First-principles data

amorphous In-Ga-O with In:Ga = 2:1, O atom (bonded to 3 In and 1 Ga at 1.98 to 2.14 Å), defect-free, quenched sample 8 | r²SCAN with semicore states (remark: such values missed their lab check; a learned potential made the glass) | ¹⁷O NMR quadrupolar coupling parameter C_Q: 1.77 MHz
the gas-phase dissociative ionization e⁻ + PGMEA → CH3OCH2CHCH3⁺ (rearranged) + OAc + 2 e⁻, parent molecule: 1-methoxy-2-propyl acetate | CCSD(T)//ωB97X-D3(BJ) | thermochemical threshold E_th(0 K): 9.87 eV
BPSG with an atomic ratio B:P:Si = 3:2:14 (modeled as Si₂₈B₆P₄O₇₅), reaction Si-O + CH3OH → Si-OCH3 + H-O of one molecule with one Si-O bond, at one 1.63 Å bond picked for a low transition state, with the attacked Si bonded to 4 O, and the leaving O to 1 P and 1 Si at an angle of 151° to the bond, in the product | r²SCAN+rVV10 (remark: the glass is a bond-switching model) | interatomic distance from the attacked Si center to the leaving-group O: 3.31 Å | distance from the molecule-derived O to the attacked Si site: 1.63 Å | interatomic distance between the reacting molecule's O and the migrating H: 1.51 Å | interatomic distance between the departing O and the migrating H: 1.01 Å
V_O with added H near the a-HfO₂/a-InGaZnO₄ interface, 1.1 Å into the amorphous HfO2 from interface 1 | r2SCAN meta-GGA (remark: one site in one model; the defect moves or rebonds away from this site; a lower state of another sort isn't counted; a lower structure may be missing; the passivant doesn't stay bonded at the defect; includes a wider rearrangement of the stack; not checked against measurements) | energy to release H to an interstitial site 5.6 Å into amorphous HfO₂, Fermi level at the VBM of amorphous InGaZnO₄: 0.17 eV | binding energy (positive if bound) relative to interstitial H 5.6 Å into the amorphous HfO₂, Fermi level at mid-gap of amorphous InGaZnO₄: 0.17 eV | energy to release H to an interstitial site 5.6 Å into amorphous HfO₂, Fermi level at the CBM of amorphous InGaZnO₄: 0.17 eV
amorphous SiO₂ containing 1.4 free OH per nm², ligand transfer O* + SOBr2 → O-SOBr* + Br*, which hands Br to a top Si atom (originally bonded to 4 O), 1.45 nm² cell | r²SCAN+rVV10 (remark: one patch of a glass that a learned potential made; the site is in a strained three-membered ring; the surface is metastable, as it has a lower form) | zero-point energy correction to the activation barrier, relative to the adsorbed state: -0.02 eV | change in zero-point energy from the separated reactants to the transition state: 0.02 eV | ZPVE correction to the adsorption energy before reaction: 0.04 eV | ΔZPE of reaction (separated reactants → product): 0.03 eV
rhombohedral IGZO in R3m, Nb-on-Zn substitution, ordered model, charge +3 | r²SCAN + T-matrix (remark: not checked against measurements; the defect's scattering is probably a little low; a charged defect's resonance can depend on the cell's size; the real, disordered material conducts heat much less well) | lowest phonon resonance frequency (sharp or broad resonance) in the scattering phase shifts: 1.8 THz
formation of MoO(SiHCl₂)Cl₃ from MoOCl₄ and SiHCl via gas-phase insertion | ωB97X-D3(BJ) | Hirshfeld charge of the molybdenum atom in the product: 0.69 e | Hirshfeld charge of the silicon atom in the product: 0.20 e
a shorted capacitor of polar (Pca21) HfO2 (111) between Ru(0001) electrodes, 6 cation planes thick, hcp Ru strained to fit the film, abrupt single-domain model, polarization counted from cubic fluorite, polarized from bottom to top, with one O vacancy just under cation plane 2 from the bottom (by its place in the cubic fluorite), on a site that is fourfold in the bulk, one per 45 Å², neutral cell | PBEsol on r²SCAN+rVV10 geometries (remark: not checked against measurements; includes a local reversal of the film's polarization) | vacancy creation energy referred to O₂ at 0 K, with no correction: 6.00 eV
amorphous Al2O3 on amorphous InGaZn4O7, O atom (bonded to 2 Zn at 1.89 to 1.93 Å and 1 In at 2.01 Å; 6.0 Å from the defect's centre; 6.3 Å into the amorphous InGaZn4O7 from the interface) at N on O's site with added H (charge +5; spin moment 1 μB; 6.7 Å into the amorphous InGaZn4O7 from the interface) in a stack | r²SCAN ΔSCF on HSE06 geometries (remark: atoms' shifts narrowly missed their lab check; one small model of the interface; the mean of any spin-split line; includes a wider rearrangement of the stack; an unsure alignment; atoms move off their sites) | O 1s binding energy shift relative to the average inside the defect-free amorphous InGaZn₄O₇: 0.12 eV
Si₃N₄(0001) (β phase, NH₂: 6.0 nm⁻², NH: 6.0 nm⁻²), N atom (in a molecule with no bond to the surface; bonded to H, C and Si; one of 2 alike) of intact adsorbed SiH2(NHtBu)2, coverage 0.67 per nm² | r²SCAN+rVV10 | bonded N–H distance: 1.01 Å | bonded N–C distance: 1.47 Å | bonded N–Si distance: 1.71 Å | height above the topmost non-hydrogen atom of the adsorbate-free surface: 2.8 Å
4H-carborundum, La-on-C substitution, 4H polytype, hexagonal (h) C site, charge +3, La relaxed off the site, no free-carrier scattering, 1e20 defects/cm³, averaged over directions | PBEsol (partly with r²SCAN force constants) + T-matrix and Boltzmann transport (remark: the same calculation in r2SCAN missed its lab check on dopants that give free carriers; the defect's scattering is probably a little low; from a small supercell, whose images affect the defect strongly) | lattice thermal conductivity κ_L at 200 K: 126 W/(m·K) | lattice thermal conductivity κ_L at 400 K: 75.0 W/(m·K) | lattice thermal conductivity κ_L at 600 K: 57.9 W/(m·K)
O-doped AlP (F-43m, 7.6×10²⁰ cm⁻³, 3.12% of P sites substituted), periodic array of neutral dopants, at the undoped r2SCAN lattice, site symmetry 3m | r2SCAN meta-GGA (remark: not checked against measurements) | ⟨Δa/a⟩ expected on full cell relaxation: -0.411 % | solute lattice expansion coefficient (linear strain per solute number density): -5.41 Å3 | theoretical ΔE_g from dopant-induced strain only: -0.022 eV
Si₃H₈ adsorbate on Si-terminated TaSi₂(101̄2) bearing 7.9 Br atoms nm⁻², 1.53 nm² cell | optB88-vdW//rev-vdW-DF2 (remark: the same calculation in rev-vdW-DF2 missed its lab check on clean surfaces; the surface itself rearranges; an adsorbed state may be short-lived; it may split as it lands; the layer has a lower arrangement that the search missed; may include a further rebuilding of the surface; the clean surface was searched harder than the layer; it binds differently on the clean surface) | E_ads − E_ads(clean surface), positive if weaker: 0.46 eV
Si(110), with one H on each top Si atom, etch step (*Si)(*SiH)2Si(OH) + HF(g) → (*SiH)2SiF(OH) + *SiH (HF breaking the Si-Si back bond), 1.25 nm² cell | HSE06-D3(BJ)//r²SCAN+rVV10 (remark: not checked against measurements) | adsorption energy E_ads before reaction (negative = exothermic): -0.43 eV | product energy relative to the separated reactants: -0.73 eV
shorted FeCAP made of (001)-oriented Pca21 ZrO₂ and (111)-oriented, titanium-terminated TiN electrodes, 8 cation planes thick, rock-salt TiN strained to fit the film, abrupt single-domain model, polarization counted from cubic fluorite, with 1/2 O added for each outermost cation at its top interface, polarized toward the top interface | PBEsol on r²SCAN+rVV10 geometries (remark: not checked against measurements; includes any change in the interface's reconstruction) | uncorrected reaction energy for adding oxygen to the stoichiometric interface from O₂ at 0 K: -5.46 eV per O added
elementary step SiHCl₃* → SiCl₃* + H* on the Cp-precovered (4.0 per nm²) Si-terminated CoSi₂(111) surface, 1.49 nm² cell | optB88-vdW//rev-vdW-DF2 (remark: the same calculation in rev-vdW-DF2 missed its lab check on clean surfaces' barriers; the layer has a lower arrangement that the search missed; the barrier may be too low, as DFT didn't follow the whole path) | E_TS − E_IS, with the adsorbed reactant as initial state: 1.52 eV | transition-state energy relative to the gas-phase reactant: 0.92 eV
Mg_3/θ-TaN(0001):NH (1 ML, on the next N sites), lowest form found, unreacted with the surface | DFT (PBEsol) (remark: the same calculation in r2SCAN+rVV10 missed its lab check; rests on an intact structure that is metastable against reacting with the surface; an idealized termination) | E_b/n relative to isolated adatoms (positive = attractive): -0.17 eV | ΔE for detaching one adatom to infinite separation on the surface: -0.41 eV | energy per metal atom referenced to the bulk phase of the metal: 0.19 eV | mean adsorption energy per atom relative to free atoms (positive = exothermic): 1.53 eV
elementary step SiH₂Cl₂* → SiH₂Cl* + Cl* on NiSi(111) (Ni/Si termination, CO precoverage 8.6 nm⁻²), 1.16 nm² cell | harmonic transition-state theory on RPBE//rev-vdW-DF2 (remark: the barrier may be too high, as the path starts above the reactants' lowest state; the layer rearranges into a higher form than its reference, and a lower one may exist) | log10 of the reactive sticking probability at 300 °C, assuming no blocking by the layer: -42.6
monoclinic zirconium(IV) oxide in P2₁/c, F-on-O substitution complexed with a La-on-Zr substitution, charge +1, spin 1/2, on the O site with 3 Zr at a mean 2.09 Å, about C1 symmetry, nucleus: Zr with 7 O at 2.03 to 2.32 Å, 3.95 Å from the atom with the most spin | r²SCAN on HSE06 geometries (remark: a lower, rearranged state exists) | e²qQ/h (⁹¹Zr): 24.4 MHz | local spin population from Voronoi analysis: 0.004 electrons
Ga₂O₃ in the amorphous state, Ga atom (bonded to 5 O; 3.24 Å from the defect) at interstitial H (charge -1; as H on metal; nearest metals Ga at 1.5 Å, Ga at 2.5 Å, Ga at 2.8 Å, Ga at 3.0 Å and Ga at 3.2 Å) | HSE06 on r²SCAN geometries (remark: such values missed their lab check; a learned potential made the glass; usually not the lowest form at this charge; includes a lasting rearrangement of the glass) | ⁷¹Ga QCC (C_Q): -19.5 MHz
the reaction Cu(P(CH3)3)Cp(g) + 7/20 H2O(g) → Cu(s) + 19/20 CpH(g) + P(CH3)3(g) + 1/10 CO2(g) + 3/20 CO(g) | optB88-vdW//rev-vdW-DF2 (remark: this method missed its lab check, putting depositions too far uphill) | reaction energy from total electronic energies: -0.10 eV | reaction free energy at 200 °C with each gas at 1 bar: -0.69 eV | reaction free energy at 300 °C with each gas at 1 bar: -0.80 eV | reaction free energy at 400 °C with each gas at 1 bar: -0.90 eV
entrance-channel complex of the gas-phase WOF₄ + H₂O₂ → WO(OOH)F₃ + HF protolysis, singlet | PBE0-D3(BJ)//ωB97X-D3(BJ) (remark: not checked against measurements) | H_rel (298 K, separated reactants as zero): -61.3 kJ mol⁻¹
reaction Ru(EtCp)2* → Ru(EtCp)* + (EtCp)* on Ru(10-15) precovered with 5.9 O per nm², 1.69 nm² cell | r²SCAN+rVV10//rev-vdW-DF2 (remark: the same calculation in rev-vdW-DF2 missed its lab check on clean surfaces' barriers; the layer rearranges into a higher form than its reference, and a lower one may exist; an adsorbate's ring lies on the surface, and has nearly left its metal; an adsorbed state may be short-lived; the search may have missed a lower arrangement of the layer) | E_TS − E_IS, with the adsorbed reactant as initial state: 0.59 eV
amorphous Ga-Zn-O with Ga:Zn = 5:1, O atom (bonded to 3 Ga at 1.87 to 2.11 Å), defect-free, quenched sample 5 | r²SCAN with semicore states (remark: such values missed their lab check; a learned potential made the glass) | ¹⁷O NMR quadrupolar coupling parameter C_Q: 3.36 MHz
splitting of surface-bound HCOOH into surface-bound CHOH and O on the iridium (211) surface already carrying 1.6 cyclopentadienyl ligands per square nanometer, 1.82 nm² cell | rev-vdW-DF2 (remark: this method missed its lab check on clean surfaces' barriers) | E_TS − E_IS, with the adsorbed reactant as initial state: 0.62 eV | E_TS − E(separately adsorbed products): 1.27 eV
SiGe cluster model SiH(GeH₃)(OH)-H undergoing Si-H oxidation by aqueous HO₂⁻, 3 further explicit waters, etchant at 1 mol/L, multistep oxidation | DLPNO-CCSD(T)/CBS//B3LYP-D4 plus ωB97M-V/SMD solvation (remark: this method missed its lab check) | complexation free energy at 25 °C (reactant complex minus separated reactants): -13.0 kJ mol⁻¹ | ΔG‡(TS1) vs. separated reactants (Si–O formation, 25 °C): 24.1 kJ mol⁻¹ | relative Gibbs energy of the intermediate adduct (25 °C, separated reactants taken as zero): -5.8 kJ mol⁻¹ | G(TS2) − G(separated reactants) for H–O bond making, Si–H and O–O bond breaking and H transfer at 25 °C: 37.7 kJ mol⁻¹ | Gibbs free energy of the product complex relative to the separated reactants at 25 °C: -456.4 kJ mol⁻¹
the gas-phase dissociative electron attachment e⁻ + Sn(MeCp)2 → Sn(MeCp)⁻ (rearranged) + MeCp | r²SCAN-D4//ωB97X-D3(BJ) (remark: not checked against measurements) | thermochemical threshold E_th(0 K): 1.61 eV
the reaction SiH2I2* → SiH2I* + I* on Si-terminated tetragonal WSi2(112) precovered with 6.4 Br per nm², 1.24 nm² cell | harmonic transition-state theory on optB88-vdW//rev-vdW-DF2 (remark: the same calculation in rev-vdW-DF2 missed its lab check on clean surfaces' barriers; the surface itself rearranges; the layer has a lower arrangement that the search missed; the layer rearranges into a higher form than its reference, and a lower one may exist) | log10 of the forward rate constant in s⁻¹ at 200 °C: -8.1 | log10 of the forward rate constant in s⁻¹ at 300 °C: -4.6 | log10 of the forward rate constant in s⁻¹ at 400 °C: -2.1
bilayer of H-WSTe (S-W-Te from the bottom) in AbA AbA stacking, sites lettered from the bottom, anions in capitals | DFT-LDA (remark: not checked against measurements; rough, as the gap is nearly or fully closed) | ΔE relative to AbA BcB stacking: 85.30 meV per unit cell | perpendicular distance between facing atomic planes of neighbouring layers: 3.845 Å | electrostatic potential step Δφ across the slab (vacuum above minus below): 2567.5 mV
CH2CHCC adsorbed on Si/Ti-terminated C54-TiSi2(131) (axes a < b < c) | rev-vdW-DF2 | minimum adsorbate–surface C–Ti distance: 1.98 Å | minimum adsorbate–surface C–Si distance: 1.90 Å | maximum C-C bond length within the adsorbate: 1.45 Å | d_max(C-H) within the adsorbate: 1.10 Å
(111) surface of germanium with every outermost atom terminated by a single hydrogen atom, etch step (*Ge)SiBr3 → *GeBr + SiBr2(g) (SiBr2 leaving), 1.25 nm² cell | transition-state theory on HSE06-D3(BJ)//r²SCAN+rVV10 (remark: r2SCAN+rVV10 missed its lab check on barriers; the products lie above the transition state; the saddle may be that of another motion) | common logarithm of the barrier-crossing rate coefficient in s⁻¹ at 25 °C: -16.6 | common logarithm of the barrier-crossing rate coefficient in s⁻¹ at 250 °C: -3.7 | common logarithm of the barrier-crossing rate coefficient in s⁻¹ at 600 °C: 3.2
Si dangling bond (three C back bonds) near the interface of SiO₂ with the polar faces of 4H-SiC, 0.8 Å into the 4H-SiC from interface 1, the Si face, (0001), of 4H-SiC against SiO2, total charge 0, reaction: Si• + H2S → Si-SH + H | HSE06 hybrid DFT (remark: one path at one site in one model; more than one step, with one saddle converged; not checked against measurements) | E_a (forward): 1.67 eV | E_TS − E_FS: 0.07 eV